First-principles data

W3Re [R-3m], (0001) surface, 5.4 Å film / PBEsol / electronic DOS in a window of about ±0.2 eV centered on the Fermi energy 0.843 states/eV per atom
1T-PtSe2 [P-3m1], sheet, 3 layers / PBE (remark: doubtful) / electronic DOS in a window of about ±0.2 eV centered on the Fermi energy 0.147 states/eV per atom
tetragonal WSi2 [I4/mmm], (001) surface, 15.6 Å film / LDA / electronic DOS in a window of about ±0.2 eV centered on the Fermi energy 0.378 states/eV per atom
TiTaSi4(110) surface [C2/m], 10.3 Å thick film / r2SCAN / electronic DOS in a window of about ±0.2 eV centered on the Fermi energy 0.435 states/eV per atom
VCrMo2N4(11-20) surface [P-3m1], 7.0 Å thick film / PBE (remark: doubtful) / electronic DOS in a window of about ±0.2 eV centered on the Fermi energy 0.718 states/eV per atom
NiFe [R-3m] / r2SCAN / electronic DOS in a window of about ±0.2 eV centered on the Fermi energy 0.923 states/eV per atom / Fermi velocity averaged over the Fermi surface 3.653 10⁵ m/s / spin polarization near the Fermi level -70.28 % / largest local magnetic moment (spin contribution) 2.871 μ_B; vs experiment: Fe0.5Ni0.5 (alloy, Fm-3m): ordered moment 2.54 μB (single crystal, for Fe, 300 K, disordered, neutron scattering)
MoRu [P-6m2] / LDA / electronic DOS in a window of about ±0.2 eV centered on the Fermi energy 0.895 states/eV per atom / Fermi velocity averaged over the Fermi surface 5.157 10⁵ m/s
HfRh3 [Pm-3m], (111) surface, 4.5 Å film / PBE / electronic DOS in a window of about ±0.2 eV centered on the Fermi energy 1.221 states/eV per atom
Th3Ge2 [P4/mbm], (101) surface, 5.5 Å film / r2SCAN / electronic DOS in a window of about ±0.2 eV centered on the Fermi energy 1.118 states/eV per atom
Ti2VC3 [Immm], (001) surface, 13.5 Å film / LDA / electronic DOS in a window of about ±0.2 eV centered on the Fermi energy 0.372 states/eV per atom
FeCoNi [Imm2], (010) surface, 8.8 Å film / r2SCAN / electronic DOS in a window of about ±0.2 eV centered on the Fermi energy 0.897 states/eV per atom / spin polarization near the Fermi level -70.07 % / largest local magnetic moment (spin contribution) 3.071 μ_B
Fe2ZrSi2 [I4/mmm] / LDA / electronic DOS in a window of about ±0.2 eV centered on the Fermi energy 0.811 states/eV per atom